Computed values

formula	space group	method	frequency of the strongest IR mode [1/cm]	integrated intensity of the strongest infrared absorption band [km/mol]	IR intensity summed over all modes [km/mol]	highest longitudinal-optic (LO) polar mode frequency [1/cm]	observed
aluminum tin oxide (Al2SnO5)	Cmcm, no. 63	r²SCAN	566	1564	6122	917	-
BaV3(BO3)4	P1, no. 1	PBEsol+U	1059	3861	26285	1365	-
Cs2GeS4	C2/m, no. 12	r2SCAN+rVV10 and r2SCAN	455	316	1006	476	-
sodium copper zirconium fluoride (NaCuZr2F11)	P-1, no. 2	r2SCAN and HSE06	510	798	5082	684	-
ordered inverse spinel zinc orthotitanate	-	r²SCAN	272	1192	7035	720	-
rubidium manganese phosphide (RbMnP)	P4/nmm, no. 129	r2SCAN+rVV10 and HSE06	271	558	667	318	-
nickel scandium fluoride (NiScF6)	R-3, no. 148	r2SCAN+U and PBEsol+U	485	1664	4042	647	-
AgSiBO4	I-4, no. 82	r²SCAN	967	2648	6298	1137	-
MgGa2GeO6	C2/c, no. 15	r²SCAN	289	754	5821	870	-
CsBF4 (caesium tetrafluoroborate)	Pnma, no. 62	r²SCAN	1018	635	2034	1154	-
MnGa2Se4	I-4	r2SCAN and PBEsol+U	233	487	1347	270	-
Al4(P2S6)3	C2, no. 5	r2SCAN+rVV10 and r2SCAN	283	1224	11474	638	-
CoP4O11 (cobalt ultraphosphate)	P2_1/c, no. 14	r2SCAN+U and HSE06	926	2029	11814	1415	-
cubic gallium phosphide	-	r²SCAN	360	629	629	397	zone-centre LO phonon 403 cm⁻¹ (approximate, 430 nm particles with bulk-like spectrum, Raman scattering)
cesium zinc bromide (Cs3ZnBr5)	I4/mcm, no. 140	r2SCAN+rVV10 and r2SCAN	215	172	523	231	-
K2ReH9 (potassium nonahydridorhenate)	P-62m, no. 189	r²SCAN	1884	1250	4302	2034	-